Computed values

- ordered Cd0.75Zn0.25S [Pm, #6]: r2SCAN meta-GGA mean distance from the S site to its 4 nearest neighbours 2.497 Å
- iron disulfide [Pnnm, #58], with the lattice vectors of FeSe2: r2SCAN meta-GGA mean distance from the S site to its 4 nearest neighbours 2.384 Å
- ordered Hf0.25Zr0.75S2 [C2/m, #12]: GGA-PBEsol mean distance from the S site to its 4 nearest neighbours 2.683 Å
- silver aluminum sulfide [Pm, #6]: GGA-PBEsol mean distance from the S site to its 4 nearest neighbours 2.453 Å
- ordered Mg0.25Zn0.75S [Cm, #8]: GGA-PBE mean distance from the S site to its 4 nearest neighbours 2.387 Å